Computed values

| Crystal | Symmetry | System | Functional | Result |
|---|---|---|---|---|
| WMo3S8 | Cmcm | - | PBE+D3(BJ) | electron effective mass m* 0.67 m0 |
| In4GaPSb4 | Cm | +2% biaxial strain in the (010) plane, other dimensions held | PBE | ΔE vs. the undeformed cell 7.050 meV/atom; mean in-plane stress σ∥ (positive = tensile) 1.857 GPa |
| monoclinic MgNiO2 | C2/m, #12 | -0.75% equibiaxial strain in (001) | PET-OMat-S (machine-learned potential) | ΔE vs. the undeformed cell 1.094 meV/atom; mean in-plane stress σ∥ (positive = tensile) -2.514 GPa |
| Hf3ZrO8 | Amm2 | -0.8% uniaxial strain along [010] | PBE | calculated lowest direct bandgap 4.432 eV |